{"formula": "ScMg3", "sg": "Fm-3m", "xc": "r2SCAN meta-GGA", "absorption of a small sphere in water (400 to 700 nm) [μm²/μm³]": 20, "absorption of a small sphere in water (700 to 1350 nm) [μm²/μm³]": 4.6}
{"formula": "Ag5Au2Te4", "sg": "C2/m", "xc": "r2SCAN+rVV10", "absorption of a small sphere in water (400 to 700 nm) [μm²/μm³]": 8.8, "absorption of a small sphere in water (700 to 1350 nm) [μm²/μm³]": 5.6}
{"formula": "Ag2Ga4Al3", "sg": "P-1", "xc": "r2SCAN meta-GGA", "absorption of a small sphere in water (400 to 700 nm) [μm²/μm³]": 5.7, "absorption of a small sphere in water (700 to 1350 nm) [μm²/μm³]": 1.8}
{"formula": "LiCaPt2Si2", "sg": "P-3m1", "xc": "r2SCAN meta-GGA", "absorption of a small sphere in water (400 to 700 nm) [μm²/μm³]": 32, "absorption of a small sphere in water (700 to 1350 nm) [μm²/μm³]": 3.5}
{"formula": "MoRu6Al5", "sg": "Immm", "xc": "r2SCAN meta-GGA", "absorption of a small sphere in water (400 to 700 nm) [μm²/μm³]": 9.4, "absorption of a small sphere in water (700 to 1350 nm) [μm²/μm³]": 6.5}
{"formula": "Mg2ZrPd8", "sg": "C2/m", "xc": "r2SCAN meta-GGA", "absorption of a small sphere in water (400 to 700 nm) [μm²/μm³]": 13, "absorption of a small sphere in water (700 to 1350 nm) [μm²/μm³]": 4.6}
{"formula": "NiRhCuSb", "sg": "F-43m", "xc": "r2SCAN meta-GGA", "absorption of a small sphere in water (400 to 700 nm) [μm²/μm³]": 20, "absorption of a small sphere in water (700 to 1350 nm) [μm²/μm³]": 8.3}
{"formula": "Li2Pt", "sg": "P6/mmm", "xc": "r2SCAN meta-GGA", "absorption of a small sphere in water (400 to 700 nm) [μm²/μm³]": 13, "absorption of a small sphere in water (700 to 1350 nm) [μm²/μm³]": 6.0}